PdAuNiSn2 in P3m1, no. 156, +0.5% biaxial strain in the (10-10) plane by DFT-HSE06 → average volume per atom 18 Å^3/atom
TiSHI in R3m, no. 160 by DFT (LDA) → average volume per atom 16 Å^3/atom